{"compound": "trigonal MoSSe", "space_group": "P3̄m1, trigonal", "system": "uniaxial strain ε = +4.5% along [0001]", "method": "r2SCAN", "theoretical direct band gap [eV]": 1.734}